Computed values

With harmonic transition-state theory on optB88-vdW//rev-vdW-DF2, we obtain for N2H4* → NH2NH* + H* on Mo(110) precovered with 2.7 CH2CHCH2/nm² (slab area 1.12 × 10⁻¹⁴ cm² per cell) (remark: the same calculation in rev-vdW-DF2 missed its lab check on clean surfaces' barriers) a log10 kf(200 °C) in s⁻¹ of 9.0, a log10 kf(300 °C) in s⁻¹ of 9.7, a log10 kf(400 °C) in s⁻¹ of 10.3 and a common logarithm of the rate constant of the back reaction in s⁻¹ per site, at 300 °C and unit coverages of -3.3.
With harmonic transition-state theory on rev-vdW-DF2, we obtain for decomposition of adsorbed CH2C(C)CH2 to adsorbed CH2CC and adsorbed CH2 on the Ru(10-11) surface (remark: this method missed its lab check on barriers) a log10 kf(200 °C) in s⁻¹ of 6.2, a log10 kf(300 °C) in s⁻¹ of 7.5, a log10 kf(400 °C) in s⁻¹ of 8.4 and a common logarithm of the rate constant of the back reaction in s⁻¹ per site, at 300 °C and unit coverages of 5.7.
Calculations on the reaction (Cp)* → cyclo[CCHCHCHCH]* + H* on Rh(211) with harmonic transition-state theory on RPBE//rev-vdW-DF2 yield a log10 kf(200 °C) in s⁻¹ of 2.4, a log10 kf(300 °C) in s⁻¹ of 4.4, a log10 kf(400 °C) in s⁻¹ of 5.7 and a common logarithm of the rate constant of the back reaction in s⁻¹ per site, at 300 °C and unit coverages of 7.4.
With harmonic transition-state theory on r2SCAN+rVV10//rev-vdW-DF2, we obtain for the reaction Mo((CH3)3CN)2(N(CH3)2)* → Mo((CH3)3CN)2* + N(CH3)2* on Mo/N-terminated β-Mo2N(001) (remark: the same calculation in rev-vdW-DF2 missed its lab check on barriers; the program warned about an electronic state) a log10 kf(200 °C) in s⁻¹ of 6.2, a log10 kf(300 °C) in s⁻¹ of 7.6, a log10 kf(400 °C) in s⁻¹ of 8.5 and a common logarithm of the rate constant of the back reaction in s⁻¹ per site, at 300 °C and unit coverages of 5.3.
Calculations on the reaction CH3C(C)CH* → CH3C(C)C* + H* on Ir(111) with harmonic transition-state theory on rev-vdW-DF2 (remark: this method missed its lab check on barriers) yield a log10 kf(200 °C) in s⁻¹ of 5.3, a log10 kf(300 °C) in s⁻¹ of 6.7, a log10 kf(400 °C) in s⁻¹ of 7.7 and a common logarithm of the rate constant of the back reaction in s⁻¹ per site, at 300 °C and unit coverages of 8.6.
Calculations on the surface reaction CH3N(CH3)CHC(CH2)O* → CH3N(CH2)CHC(CH2)O* + H* on the Ni-terminated δ-Ni2Si(100) surface (axes b < a < c) with harmonic transition-state theory on rev-vdW-DF2 (remark: this method missed its lab check on barriers) yield a log10 kf(200 °C) in s⁻¹ of 3.8, a log10 kf(300 °C) in s⁻¹ of 5.5, a log10 kf(400 °C) in s⁻¹ of 6.6 and a common logarithm of the rate constant of the back reaction in s⁻¹ per site, at 300 °C and unit coverages of 7.4.
Calculations on the fragmentation of adsorbed CH3N(CH3)CH2CNCH3 into CH3NCCH2 and N(CH3)2 adspecies on Si-terminated CoSi2(111) with harmonic transition-state theory on rev-vdW-DF2 (remark: this method missed its lab check on barriers) yield a log10 kf(200 °C) in s⁻¹ of 6.3, a log10 kf(300 °C) in s⁻¹ of 7.7, a log10 kf(400 °C) in s⁻¹ of 8.6 and a common logarithm of the rate constant of the back reaction in s⁻¹ per site, at 300 °C and unit coverages of 3.3.
With harmonic transition-state theory on r2SCAN+rVV10//rev-vdW-DF2, we obtain for the reaction chain-C6* → CCCC* + C2* on Si-terminated tetragonal WSi2(112) (chain-C6: a chain of bare carbon atoms) (remark: the same calculation in rev-vdW-DF2 missed its lab check on barriers) a log10 kf(200 °C) in s⁻¹ of -11.7, a log10 kf(300 °C) in s⁻¹ of -7.1, a log10 kf(400 °C) in s⁻¹ of -3.9 and a common logarithm of the rate constant of the back reaction in s⁻¹ per site, at 300 °C and unit coverages of 3.7.
With harmonic transition-state theory on r2SCAN+rVV10//rev-vdW-DF2, we obtain for the elementary step H2O* + I* → HI* + OH* on hexagonal MoSi2(10-11) with Si termination (remark: the same calculation in rev-vdW-DF2 missed its lab check on barriers; the surface itself rearranges) a log10(kf/s⁻¹) at 200 °C, per site at unit coverages of 4.8, a log10(kf/s⁻¹) at 300 °C, per site at unit coverages of 6.1 and a log10(kf/s⁻¹) at 400 °C, per site at unit coverages of 7.0.
Calculations on the reaction SiCl2CH2CHCH2* → CH2CHCH2* + SiCl2* on Si-terminated PtSi(011) (axes b < a < c) with harmonic transition-state theory on optB88-vdW//rev-vdW-DF2 (remark: the same calculation in rev-vdW-DF2 missed its lab check on barriers) yield a log10 kf(200 °C) in s⁻¹ of 1.9, a log10 kf(300 °C) in s⁻¹ of 4.1, a log10 kf(400 °C) in s⁻¹ of 5.7 and a common logarithm of the rate constant of the back reaction in s⁻¹ per site, at 300 °C and unit coverages of 5.8.
Calculations on the decomposition of adsorbed Al(iPr-amd)(CH3)2 to adsorbed Al(CH3)2 and adsorbed N,N'-diisopropylacetamidinate on the NiAl(110) surface terminated by both aluminum and nickel (iPr-amd: N,N'-diisopropylacetamidinate) with harmonic transition-state theory on optB88-vdW//rev-vdW-DF2 (remark: the same calculation in rev-vdW-DF2 missed its lab check on barriers) yield a log10 kf(200 °C) in s⁻¹ of 8.7, a log10 kf(300 °C) in s⁻¹ of 9.0, a log10 kf(400 °C) in s⁻¹ of 9.2, a common logarithm of the rate constant of the back reaction in s⁻¹ per site, at 300 °C and unit coverages of 8.3 and a log10 of the reaction probability per gas-surface collision at 300 °C of -0.8.
With harmonic transition-state theory on RPBE//rev-vdW-DF2, we obtain for the elementary step CHCCHC* + O* → CCHCC* + OH* on Co(0001) a log10(kf/s⁻¹) at 200 °C, per site at unit coverages of -2.2, a log10(kf/s⁻¹) at 300 °C, per site at unit coverages of 0.5, a log10(kf/s⁻¹) at 400 °C, per site at unit coverages of 2.5 and a common logarithm of the rate constant of the back reaction in s⁻¹ per site, at 300 °C and unit coverages of 5.8.
Calculations on the reaction Ti(N(CH3)2)Cl* → Ti(N(CH3)2)* + Cl* on Al-terminated Al3Ti(110) with harmonic transition-state theory on r2SCAN+rVV10//rev-vdW-DF2 (remark: the same calculation in rev-vdW-DF2 missed its lab check on barriers; may include the slab's own magnetism; the program warned about an electronic state) yield a log10 kf(200 °C) in s⁻¹ of 2.4, a log10 kf(300 °C) in s⁻¹ of 4.2 and a log10 kf(400 °C) in s⁻¹ of 5.4.
Calculations on the dissociation step *Al(CH3)I → *AlI + *CH3 on the Al-terminated (001) facet of theta-phase CuAl2 with harmonic transition-state theory on rev-vdW-DF2 (remark: this method missed its lab check on barriers) yield a log10 kf(200 °C) in s⁻¹ of 5.7, a log10 kf(300 °C) in s⁻¹ of 6.8, a log10 kf(400 °C) in s⁻¹ of 7.6 and a common logarithm of the rate constant of the back reaction in s⁻¹ per site, at 300 °C and unit coverages of 8.5.
With harmonic transition-state theory on optB88-vdW//rev-vdW-DF2, we obtain for the surface reaction Ti(CH2)Cl3(ad) → TiCl3(ad) + CH2(ad) on Si-terminated TiSi2(021) (C49 phase, axis order a < c < b) (remark: the same calculation in rev-vdW-DF2 missed its lab check on barriers) a log10 kf(200 °C) in s⁻¹ of 8.3, a log10 kf(300 °C) in s⁻¹ of 9.1 and a log10 kf(400 °C) in s⁻¹ of 9.6.
With harmonic transition-state theory on optB88-vdW//rev-vdW-DF2, we obtain for the elementary step CH3CH2NHCH3* → CH3CHNHCH3* + H* at the Ni/Si-terminated (111) surface of NiSi (remark: the same calculation in rev-vdW-DF2 missed its lab check on barriers; a much lower path may exist; no saddle was found on the path) a log10 kf(200 °C) in s⁻¹ of 2.8, a log10 kf(300 °C) in s⁻¹ of 5.0, a log10 kf(400 °C) in s⁻¹ of 6.5, a common logarithm of the rate constant of the back reaction in s⁻¹ per site, at 300 °C and unit coverages of 1.7 and a log10 of the reaction probability per gas-surface collision at 300 °C of 0.0.